Relaxed structures from a DFT study of Cl on C's site next to P on Si's site in SiC (P63mc); 4H polytype, on the hexagonal site of C and the hexagonal site of Si

They can include metastable forms, forms that only their symmetry keeps from distorting, and reference structures, such as a clean host or a free molecule. Many lattices were held, and may come from another functional. Learned potentials proposed many of the starting structures, and made any amorphous part.

A supercell with the defect (79 C, 1 Cl, 1 P and 79 Si atoms, charge +1, net moment 1 μB), relaxed in HSE06:
160
Lattice="-6.1558 10.6622 0 7.6948 -2.6655 -10.0772 -12.3116 -5.3311 0" pbc="T T T"
Si -0.011 -5.322 -10.062
Si 1.546 -2.641 -10.062
Si 4.618 -2.635 -10.064
Si -6.185 -0.036 -10.074
Si -3.075 -0.02 -10.059
Si 0.025 -0.027 -10.07
Si -7.736 2.655 -10.073
Si 1.575 2.658 -10.07
Si 0.011 5.339 -10.06
Si -4.868 2.514 -9.961
Si -1.283 2.512 -9.956
Si -3.078 5.869 -9.868
C -6.155 -5.326 -8.199
C -3.076 -5.333 -8.198
C -7.701 -2.664 -8.203
C -4.616 -2.663 -8.199
C -1.533 -2.662 -8.203
C 1.529 -2.653 -8.173
C 4.633 -2.653 -8.176
C -9.237 -0.002 -8.188
C -6.164 -0.006 -8.188
C -3.075 -0.003 -8.184
C 0.005 0 -8.182
C 3.077 0.001 -8.191
C -10.773 2.658 -8.202
C -7.701 2.66 -8.188
C -4.634 2.653 -8.155
C -1.525 2.656 -8.151
C 1.544 2.665 -8.182
C -6.154 5.334 -8.185
C 0 5.331 -8.18
C -3.075 5.329 -8.12
Si -4.619 -6.23 -7.581
Si -3.07 -3.55 -7.582
Si -6.164 -3.549 -7.581
Si -0.003 -3.545 -7.553
Si -7.704 -0.897 -7.556
Si -4.622 -0.892 -7.56
Si -1.533 -0.896 -7.554
Si 4.62 -0.882 -7.56
Si -9.244 1.773 -7.557
Si 3.083 1.774 -7.557
Si -7.698 4.44 -7.561
Si 0.002 7.116 -7.551
Si 1.541 -0.885 -7.545
Si -6.19 1.756 -7.524
Si -3.079 1.758 -7.54
Si 0.029 1.76 -7.523
Si -4.628 4.448 -7.54
Si -1.529 4.448 -7.535
Si 1.542 4.442 -7.55
Si -3.075 7.143 -7.544
C -7.7 -6.216 -5.677
C -9.239 -3.554 -5.663
C -6.183 -3.537 -5.701
C -3.053 -3.54 -5.703
C -10.775 -0.89 -5.658
C -7.701 -0.889 -5.662
C -4.622 -0.883 -5.679
C -1.538 -0.887 -5.661
C 1.539 -0.884 -5.653
C -12.315 1.774 -5.657
C -9.238 1.773 -5.661
C -3.081 1.777 -5.658
C -10.775 4.411 -5.701
C -7.695 4.437 -5.678
C -4.623 4.442 -5.656
C -1.539 4.44 -5.653
C -6.154 7.108 -5.66
C -6.165 1.772 -5.648
C 0.001 1.775 -5.645
C -3.078 7.119 -5.648
Si -6.139 -5.319 -5.091
Si -7.701 -2.665 -5.052
Si -4.618 -2.684 -5.091
Si -1.535 -2.665 -5.051
Si -9.254 5.342 -5.093
Si -9.228 -5.331 -5.043
Si -10.769 -2.664 -5.033
Si -12.312 0.001 -5.035
Si -9.235 0 -5.038
Si -6.156 -0.009 -5.041
Si -3.084 -0.007 -5.044
Si 0 -0.003 -5.031
Si -13.849 2.677 -5.043
Si -10.776 2.662 -5.05
Si -7.704 2.672 -5.042
Si -4.622 2.667 -5.036
Si -1.541 2.665 -5.032
Si -6.167 5.331 -5.044
Si -3.08 5.338 -5.04
Si -4.616 8.001 -5.035
P -10.773 6.22 -3.355
C -7.692 -2.67 -3.15
C -4.618 -2.643 -3.169
C -6.151 -0.007 -3.151
C -3.083 -0.008 -3.153
C -4.619 2.667 -3.153
C -12.329 5.32 -3.165
C -9.216 5.319 -3.17
C -3.081 5.334 -3.152
C -7.699 7.992 -3.15
C -9.227 -5.333 -3.148
C -10.771 -2.666 -3.147
C -12.311 0.001 -3.148
C -9.232 0 -3.147
C -0.002 -0.003 -3.145
C -13.846 2.675 -3.148
C -10.772 2.671 -3.144
C -7.698 2.672 -3.148
C -1.542 2.664 -3.148
C -6.166 5.33 -3.15
C -4.621 7.998 -3.147
Si -10.773 -4.443 -2.523
Si -7.697 -4.439 -2.523
Si -12.311 -1.777 -2.521
Si -9.233 -1.777 -2.52
Si -6.163 -1.778 -2.52
Si -3.071 -1.778 -2.521
Si -13.851 0.89 -2.527
Si -10.77 0.886 -2.52
Si -7.691 0.889 -2.522
Si -4.617 0.892 -2.523
Si -1.54 0.888 -2.519
Si -12.31 3.55 -2.521
Si -9.234 3.549 -2.521
Si -15.391 3.554 -2.523
Si -6.155 3.555 -2.522
Si -3.079 3.556 -2.523
Si -7.693 6.224 -2.523
Si -4.619 6.222 -2.526
Si -6.156 8.884 -2.519
C -10.782 -4.443 -0.629
C -12.309 -1.773 -0.628
C -9.232 -1.78 -0.625
C -6.198 -1.758 -0.633
C -13.852 0.878 -0.631
C -10.768 0.889 -0.625
C -7.691 0.892 -0.628
C -4.616 0.905 -0.633
C -1.534 0.901 -0.627
C -12.32 3.525 -0.615
C -9.225 3.529 -0.616
C -15.393 3.55 -0.624
C -6.153 3.556 -0.623
C -3.076 3.555 -0.629
C -13.87 6.22 -0.616
Cl -10.769 6.216 -0.614
C -7.675 6.222 -0.616
C -4.61 6.222 -0.63
C -9.189 8.906 -0.632
C -6.156 8.88 -0.624
Si -10.777 -2.665 -0.006
Si -12.31 -0.004 -0.007
Si -9.226 0 -0.006
Si -0.01 -0.002 -0.007
Si -4.611 2.67 -0.003
Si -1.536 2.671 -0.007
Si -3.08 5.325 -0.009
Si -4.623 7.993 0.001
